First-principles data

crystal, space group, method, average volume per atom [A^3/atom]
HfTiSe6, Pm, r2SCAN+rVV10, 22.7